First-principles data

formula & case & method & remark & result \\
\hline
gaseous InMe2(Me-amd) & name: (N,N'-dimethylacetamidinato)dimethylindium & B2GP-PLYP-D3(BJ)//ωB97X-D3(BJ) & not checked against measurements & IP_vert 7.59 eV; adiabatic ionisation energy 7.23 eV \\
gaseous GaHI & name: hydridoiodogallium & PBE0-D3(BJ)//ωB97X-D3(BJ) & not checked against measurements & IP_vert 8.13 eV; adiabatic ionisation energy 7.22 eV; EA (adiabatic) 2.10 eV \\